Computed values

formula & space group & system & theory & remark & result \\
\hline
CdTa2O6 & C2/m & - & PBEsol & - & hole mass (harmonic mean over directions) 1.138 m_e; shear modulus (Hill average) 49.55 GPa; Young's modulus (Hill average) 130.1 GPa; highest zone-centre vibration of the computed cell 832.9 cm⁻¹; Poisson's ratio (Hill average) 0.313; longitudinal speed of sound in a polycrystal 4.801 km/s \\
vacancy-ordered double perovskite Cs2TeCl6 & - & - & r²SCAN & - & hole mass (harmonic mean over directions) 2.109 m_e \\
SbInSeTe2 & R3m & two-dimensional structure, 1 layer & PBE+D3(BJ) & - & hole mass (harmonic mean over directions) 0.229 m_e \\
SrFI & P4/nmm & two-dimensional structure, 2 layers & LDA & doubtful & hole mass (harmonic mean over directions) 0.657 m_e \\
ordered W0.5Mo0.5S2 & Cm & two-dimensional structure, 1 layer & PBE+D3(BJ) & - & hole mass (harmonic mean over directions) 0.501 m_e \\
BaSrZr2O6 & Pmn2_1 & - & PBE & doubtful & hole mass (harmonic mean over directions) 5.234 m_e \\
Cd4ZnSeS4 & Cm & - & PW91 & - & hole mass (harmonic mean over directions) 0.300 m_e; energy of mixing from Cd4ZnS5 and Cd4ZnSe5 in the Cm structure 3.049 meV/atom \\
NaAgCo2O4 & C2/m & - & PBE & doubtful & hole mass (harmonic mean over directions) 3.473 m_e \\